[HSEsol] monoclinic Zn11Mg12SiSe24 [Pm]: volume = 24.2 Å³/atom
[r2SCAN+rVV10] defect chalcopyrite HgIn2Te4 [I-4], (101) surface: surface energy = 0.42 J/m2